When Ba2 Ge1 O6 Zr1 (space group Amm2, #38) (cell parameters taken from Pb2ZrGeO6) is calculated with PBEsol, the electron band mass is 0.40 mₑ.
We ran HSE06 on PbMgSe2 (space group R-3m) (at 1 GPa) and found that its theoretical smallest direct gap is 1.508 eV.
We ran WC on C2 Ge1 O6 (space group C222, #21) and found that its ΔEf is -0.90 eV atom⁻¹.
When Au1 In1 Sn2 (space group P-3m1, #164) is calculated with PBE, the Debye temperature from elastic constants is 130.7 K.